{"compound": "UTaO5", "space_group": "Pbcm", "method": "r2SCAN+U", "E_f [eV per atom]": -3.3}